Calculated properties

Task: estimate the PBE0-D3(BJ)//ωB97X-D3(BJ) result for the gas-phase dissociative ionization e⁻ + YMe2 → YMe⁺ + CH3 + 2 e⁻ (remark: not checked against measurements).
Answer: thermochemical threshold energy at 0 K 8.49 eV

Task: estimate the PBE0-D3(BJ)//ωB97X-D3(BJ) result for e + CF2ClCF2Cl → Cl + CF2ClCF2+ + 2e (dissociative ionization, gas phase) (parent molecule: 1,2-dichlorotetrafluoroethane).
Answer: thermochemical threshold energy at 0 K 12.41 eV

Task: estimate the ωB97M-V//ωB97X-D3(BJ) result for the gas-phase ion-pair formation e⁻ + AlMe(OSiH3) → AlMe⁺ + SiH3O⁻ + e⁻ (remark: not checked against measurements).
Answer: thermochemical threshold energy at 0 K 8.66 eV

Task: estimate the PBE0-D3(BJ)//ωB97X-D3(BJ) result for the gas-phase dissociative electron attachment e⁻ + Rh(C5Me5)(CO) → Rh(CO)⁻ + C5Me5 (remark: not checked against measurements; a ground state's spin is unsure).
Answer: thermochemical threshold energy at 0 K 1.66 eV

Task: estimate the B2GP-PLYP-D3(BJ)//ωB97X-D3(BJ) result for the gas-phase ion-pair formation e⁻ + GeH3(NEt2) → GeH2(NEt2)⁺ + H⁻ + e⁻ (remark: not checked against measurements).
Answer: thermochemical threshold energy at 0 K 8.97 eV

Task: estimate the PBE0-D3(BJ)//ωB97X-D3(BJ) result for the dissociative attachment process e + SiH3(OH) → H + SiH2(OH)⁻ in the gas phase (remark: not checked against measurements).
Answer: thermochemical threshold energy at 0 K 2.65 eV

Task: estimate the PBE0-D3(BJ)//ωB97X-D3(BJ) result for the gas-phase dissociative ionization e⁻ + Si(NCO)4 → Si(NCO)3⁺ + NCO + 2 e⁻ (remark: not checked against measurements).
Answer: thermochemical threshold energy at 0 K 12.53 eV

Task: estimate the r2SCAN-D4//ωB97X-D3(BJ) result for the gas-phase dissociative ionization e⁻ + guan → (CH3)2CHNCNCH(CH3)2 + NMe2⁺ + 2 e⁻ (parent molecule: the neutral radical of the N,N'-diisopropyl-2-dimethylamidoguanidinato ligand) (remark: not checked against measurements; a ground state's spin is unsure; the ion is taken intact, though it has a lower isomer).
Answer: thermochemical threshold energy at 0 K 9.28 eV

Q: What does r2SCAN-D4//ωB97X-D3(BJ) give for the gas-phase dissociative ionization e⁻ + acnac → CH3C(O)CHC(CH3)NCH2 + H⁺ + 2 e⁻ (parent molecule: the neutral radical of the 4-methylamino-3-penten-2-onato ligand) (remark: not checked against measurements)?
A: The thermochemical threshold energy at 0 K is 15.69 eV.

Q: What does r2SCAN-D4//ωB97X-D3(BJ) give for the gas-phase ion-pair formation e⁻ + SnMe3Br → SnMe2Br⁺ + CH3⁻ + e⁻ (remark: not checked against measurements)?
A: The thermochemical threshold energy at 0 K is 9.73 eV.

Q: What does r2SCAN-D4//ωB97X-D3(BJ) give for the gas-phase dissociative ionization e⁻ + GaCl2(NEtMe) → GaCl(NEtMe)⁺ + Cl + 2 e⁻ (remark: not checked against measurements)?
A: The thermochemical threshold energy at 0 K is 11.27 eV.

Task: estimate the ωB97M-V//ωB97X-D3(BJ) result for the gas-phase dissociative electron attachment e⁻ + IrClBr2 → IrClBr⁻ + Br (remark: not checked against measurements).
Answer: thermochemical threshold energy at 0 K -1.30 eV

Q: What does r2SCAN-D4//ωB97X-D3(BJ) give for the gas-phase dissociative electron attachment e⁻ + ZrCl2(NMe2) → ZrCl(NMe2)⁻ + Cl (remark: not checked against measurements)?
A: The thermochemical threshold energy at 0 K is 4.72 eV.

Task: estimate the B2GP-PLYP-D3(BJ)//ωB97X-D3(BJ) result for the gas-phase dissociative electron attachment e⁻ + MoO2(acac) → MoO2 + acac⁻ (acac: acetylacetonato) (remark: not checked against measurements).
Answer: thermochemical threshold energy at 0 K 2.57 eV

Task: estimate the r2SCAN-D4//ωB97X-D3(BJ) result for the gas-phase dissociative ionization e⁻ + SnH3(vinyl) → SnH3⁺ + C2H3 + 2 e⁻ (remark: not checked against measurements).
Answer: thermochemical threshold energy at 0 K 10.68 eV

Task: estimate the r2SCAN-D4//ωB97X-D3(BJ) result for the EI fragmentation Mg(OH)2 + e⁻ → [OH]⁺ + Mg(OH) + 2e⁻ (gas phase) (remark: not checked against measurements).
Answer: thermochemical threshold energy at 0 K 17.46 eV

Task: estimate the B2GP-PLYP-D3(BJ)//ωB97X-D3(BJ) result for the gas-phase electron-impact dissociative ionization Pb(OH) + e⁻ → OH⁺ + Pb + 2e⁻ (remark: not checked against measurements; an atom's spin-orbit lowering may be too small).
Answer: thermochemical threshold energy at 0 K 15.80 eV

Q: What does PBE0-D3(BJ)//ωB97X-D3(BJ) give for the gas-phase dissociative ionization e⁻ + HfEt(NMe2)3 → HfEt(NMe2)2 + NMe2⁺ + 2 e⁻ (remark: not checked against measurements; a ground state's spin is unsure; the ion is taken intact, though it has a lower isomer)?
A: The thermochemical threshold energy at 0 K is 12.74 eV.

Q: What does CCSD(T)//ωB97X-D3(BJ) give for the gas-phase ion-pair dissociation e⁻ + InF2(NH2) → InF(NH2)⁺ + F⁻ + e⁻ (remark: not checked against measurements)?
A: The thermochemical threshold energy at 0 K is 9.11 eV.

Task: estimate the PBE0-D3(BJ)//ωB97X-D3(BJ) result for the EI fragmentation InF3(CO) + e⁻ → [CO]⁺ + InF3 + 2e⁻ (gas phase) (remark: not checked against measurements).
Answer: thermochemical threshold energy at 0 K 14.47 eV

Task: estimate the ωB97M-V//ωB97X-D3(BJ) result for the gas-phase dissociative ionization e⁻ + Sr(allyl) → Sr + allyl⁺ + 2 e⁻ (remark: not checked against measurements).
Answer: thermochemical threshold energy at 0 K 9.46 eV

Task: estimate the CCSD(T)//ωB97X-D3(BJ) result for the gas-phase dissociative electron attachment e⁻ + YF3 → YF2 + F⁻ (remark: not checked against measurements).
Answer: thermochemical threshold energy at 0 K 3.36 eV

Task: estimate the r2SCAN-D4//ωB97X-D3(BJ) result for the gas-phase dissociative ionization e⁻ + ZnMe(OSiH3) → ZnMe⁺ + SiH3O + 2 e⁻ (remark: not checked against measurements).
Answer: thermochemical threshold energy at 0 K 11.94 eV

Q: What does ωB97M-V//ωB97X-D3(BJ) give for the gas-phase dissociative ionization e⁻ + WF2(OH) → WF2 + OH⁺ + 2 e⁻ (remark: not checked against measurements; a ground state's spin is unsure)?
A: The thermochemical threshold energy at 0 K is 17.14 eV.

Q: What does B2GP-PLYP-D3(BJ)//ωB97X-D3(BJ) give for the appearance of I⁺ from gaseous HfOI under electron impact (co-products: HfO + 2 e⁻) (remark: not checked against measurements; includes a large, rough spin-orbit shift)?
A: The thermochemical threshold energy at 0 K is 13.18 eV.

Task: estimate the r2SCAN-D4//ωB97X-D3(BJ) result for e + IrO2(OH) → O + IrO(OH)+ + 2e (dissociative ionization, gas phase) (remark: not checked against measurements).
Answer: thermochemical threshold energy at 0 K 14.66 eV

Q: What does CCSD(T)//ωB97X-D3(BJ) give for the appearance of H⁺ from gaseous ZrHCl under electron impact (co-products: ZrCl + 2 e⁻) (remark: not checked against measurements; a ground state's spin is unsure)?
A: The thermochemical threshold energy at 0 K is 16.77 eV.

Q: What does ωB97M-V//ωB97X-D3(BJ) give for the gas-phase dissociative electron attachment e⁻ + SiCl3 → SiCl2 + Cl⁻ (remark: not checked against measurements)?
A: The thermochemical threshold energy at 0 K is -0.88 eV.

Task: estimate the PBE0-D3(BJ)//ωB97X-D3(BJ) result for the gas-phase dissociative electron attachment e⁻ + AlCl2(NHMe) → AlCl(NHMe)⁻ + Cl (remark: not checked against measurements).
Answer: thermochemical threshold energy at 0 K 3.34 eV

Task: estimate the B2GP-PLYP-D3(BJ)//ωB97X-D3(BJ) result for the gas-phase dissociative ionization e⁻ + InMe(NH2) → In(NH2)⁺ + CH3 + 2 e⁻ (remark: not checked against measurements).
Answer: thermochemical threshold energy at 0 K 8.55 eV

Task: estimate the ωB97M-V//ωB97X-D3(BJ) result for the EI fragmentation CF3OH + e⁻ → [OH]⁺ + CF3 + 2e⁻ (gas phase) (parent molecule: trifluoromethanol).
Answer: thermochemical threshold energy at 0 K 17.88 eV

Q: What does r2SCAN-D4//ωB97X-D3(BJ) give for the gas-phase dissociative electron attachment e⁻ + Ge(OEt)2 → Ge(OEt) + OEt⁻ (remark: not checked against measurements)?
A: The thermochemical threshold energy at 0 K is 2.26 eV.